[r2SCAN+rVV10] bare Co(0001), surface Co atom (bonded to 9 Co, and to Cl of the adsorbate; 0.1 Å above the adsorbate-free surface's top heavy atom; one of 7 alike) beside reacted Si2Cl6 (split into Cl3Si2 (on Co) and 3 × Cl (on Co)), coverage 1.19 per nm² (remark: other products may be lower): minimum Co–Co bond length = 2.41 Å, maximum Co–Co bond length = 2.52 Å, Co(surface)-Cl(adsorbate) bond distance = 2.37 Å